We ran r2SCAN on an α-In2Se3-type monolayer of AlInTe3 (Te-Al-Te-In-Te from the bottom) (the polar form is the one with its fourfold metal below, in a form with sixfold metals and the middle anion centred (AbCaB), on the polar form's lattice) (remark: not checked against measurements) and found that its relative energy (polar phase set to zero) is 397.59 meV per 5-atom cell.
When the gas-phase dissociative ionization e⁻ + GeCl(NMe2)2 → GeCl(NMe2) + NMe2⁺ (rearranged) + 2 e⁻ is calculated with B2GP-PLYP-D3(BJ)//ωB97X-D3(BJ) (remark: not checked against measurements), the thermochemical threshold at 0 K is 6.68 eV.
When a Ga atom (bonded to 4 O; 2.93 Å from the defect) at an O vacancy holding one H (charge +1; as H on metal; the missing O was bonded to 3 Ga; nearest metals Ga at 1.6 Å, Ga at 2.0 Å, Ga at 3.0 Å, Ga at 3.1 Å and Zn at 3.3 Å) in amorphous oxide of Ga and Zn in the atomic ratio 5:1 is calculated with HSE06 on r2SCAN geometries (remark: such values missed their lab check; a learned potential made the glass; includes a lasting rearrangement of the glass), the ⁷¹Ga quadrupolar coupling constant C_Q is -18.5 MHz.
We ran RPBE//r2SCAN+rVV10 on the etch step (*Si)3CH + O(g) → (*Si)3C• + OH(g) (O• taking H) on monolayer-H-covered 4H-SiC(000-1), one H per top-layer C atom (lateral cell area of 0.98 nm²) (remark: r2SCAN+rVV10 missed its lab check on barriers; on the hexagonally stacked one of this polytype's two terraces; semilocal DFT tends to lower or remove radicals' barriers) and found that its transition state energy with respect to the separated reactants is -0.36 eV.
When a free-standing (111) film of 6 cation layers cut from polar orthorhombic (Pca21) ZrO2 (polar axis c, 1×2 cell, with 2 × (OH⁻ added on the positive face and H⁺ added on the negative face), doped with 1 Si for Zr per 92 Å² cell, dopants in the middle layers) is calculated with r2SCAN+rVV10 (remark: not checked against measurements), the dopant-induced mean bond-vector change of cation layer 1 (layers counted from the polarization's positive face) is 0.15 Å, the dopant-induced mean bond-vector change of cation layer 2 (layers counted from the polarization's positive face) is 0.12 Å, the dopant-induced mean bond-vector change of cation layer 3 (layers counted from the polarization's positive face) is 0.17 Å, the dopant-induced mean bond-vector change of cation layer 4 (layers counted from the polarization's positive face) is 0.06 Å, the dopant-induced mean bond-vector change of cation layer 5 (layers counted from the polarization's positive face) is 0.02 Å and the dopant-induced mean bond-vector change of cation layer 6 (layers counted from the polarization's positive face) is 0.01 Å.
We ran r2SCAN on C diffusion along the Σ17 (410)[001] symmetric tilt grain boundary in fcc Cu (remark: this method missed its lab check) and found that its ΔE for moving the solute from its most stable bulk Cu site to the segregation site (negative = downhill) is -1.00 eV.
We ran HSE06 on the (Zn_Al–Hᵢ) defect complex in alpha-Al₂O₃ (R-3c) (total spin moment of 0 μB in the 0 charge state and 1 μB in the -1 charge state, with a metastable structure in the 0 charge state) (remark: one charge is never the lowest (negative U); such values missed their lab check) and found that its E_rel (q = 0, from the q = -1 geometry) is 4.12 eV.
We ran r2SCAN on a Ge dangling bond (backed by two O and one Ge) with added OH near the interface of GeO2 on Ge(001) (model 2) (at a depth of 1.2 Å in amorphous GeO₂ from interface 1) (remark: one site in one model; the site was built around H, so may be tight; a lower structure may be missing; not checked against measurements) and found that its dissociation energy into the defect plus a free OH radical (positive if bound), charge 0 conserved is 4.32 eV, its binding energy relative to the gas-phase OH radical (positive when bound), Fermi energy at the VBM of Ge is 4.01 eV, its binding energy (positive if bound) relative to a free OH radical, Fermi level at mid-gap of Ge is 4.14 eV and its OH-radical binding energy, positive if bound, Fermi level at the conduction-band bottom of Ge is 4.19 eV.
We ran DD-RSH-CAM on the point defect Mgᵢ in clausthalite (PbSe) (remark: a further charge may be stable; a lower state may be missing; this method missed its lab check) and found that its maximum stable charge state, q_max is 2 e and its q_min (lowest stable charge state) is 0.00 e.
We ran harmonic transition-state theory on RPBE//rev-vdW-DF2 on the reaction Ru(PhEt)(chd)* → Ru(cyclo[C(CHCH3)CHCHCHCHCH])(chd)* + H* on Ru(0001) precovered with 7.5 CO per nm² (1.59 nm² cell, PhEt: ethylbenzene, chd: 1,3-cyclohexadiene) (remark: the barrier may be too high, as the path starts above the reactants' lowest state; any barrier to entering the layer is left out; may be too fast, as any rise to the separated fragments isn't counted) and found that its log10 γ (reaction probability per gas-phase collision with the surface, no blocking by the layer, 300 °C) is -29.3.
We ran ωB97X-D3(BJ) on the formation of Ti(SiCl₃)(CH₃)Cl₂ from Ti(CH₃)Cl₃ and SiCl₂ via gas-phase insertion and found that its internuclear distance R(Ti-Cl) of the ruptured bond in the reaction product is 3.78 Å, its Mayer bond index for the cleaved Ti-Cl bond in the product is 0.04, its length of the newly formed Ti–Si bond in the product is 2.51 Å, its MBO(Ti–Si) for the new bond in the product is 0.90, its length of the newly formed Si–Cl bond in the product is 2.04 Å and its MBO(Si–Cl) for the new bond in the product is 1.19.
When a TiO₂/SnO₂ superlattice (rutile phase, (101) stacking) (3 then 1 cation planes per repeat, zero-stress cell, Pc (No. 7)) is calculated with HSE06 on r2SCAN+rVV10 geometries (remark: not checked against measurements; the rutile cell can't hold a distortion that may lower it), the computed energy gap is 3.60 eV.
When Ti-doped 4H-SiC (P6₃mc, 3.0×10²¹ cm⁻³, 6.25% of C sites substituted) (periodic array of neutral dopants, site beside 4 Si (quasi-cubic), at the undoped r2SCAN lattice, site symmetry m) is calculated with r2SCAN (remark: not checked against measurements; the structure may be peculiar to so small a cell), the c-axis lattice strain upon cell relaxation is 2.451 %, the fractional change in lattice spacing normal to c if the supercell were relaxed is 0.830 %, the linear lattice dilation per unit dopant density is 4.53 Å^3 and the computed change in Eg due only to the lattice strain from the dopants is -0.080 eV.
When the point defect Ir_Ti in rutile (TiO₂) (net magnetization 2 μB (q = +1), 1 μB (q = 0)) is calculated with HISS (remark: depends on the cell's size; the host also self-traps holes; such values missed their lab check), the vertical emission energy for radiative hole capture at charge state 0 is 1.06 eV and the vertical excitation energy from the VBM to the defect level, initial charge state +1 is 2.66 eV.
We ran r2SCAN ΔSCF on HSE06 geometries on a Si atom (bonded to 1 P at 2.34 Å, 2 Si at 2.35 to 2.36 Å and 1 Ge at 2.45 Å; bonded to the added P; 0.8 Å into the Si0.75Ge0.25 from the interface) at a Si dangling bond (backed by two O and one Si) with P in place of the Si (charge 0; 1.5 Å into the amorphous SiO2 from the interface) in a stack of SiO₂ on Si₀.₇₅Ge₀.₂₅(110) biaxially strained to the Si lattice constant (remark: atoms' shifts narrowly missed their lab check; one small model of the interface; the frozen core made Si's shifts 12% too large in test molecules) and found that its Si 2p XPS chemical shift relative to the average binding energy inside defect-free Si₀.₇₅Ge₀.₂₅ is -0.12 eV.
When interstitial vanadium (V, which isn't a vacancy) in diamond-cubic Ge (Fd-3m) (at the measured lattice, charge +1, spin 2, about Td symmetry, nucleus: V with 10 Ge at 2.57 to 2.87 Å, part of the defect and with the most spin) is calculated with r2SCAN on HSE06 geometries (remark: not checked against measurements; a mean over unlike nuclei or directions), the CQ(⁵¹V) is 0.00 MHz.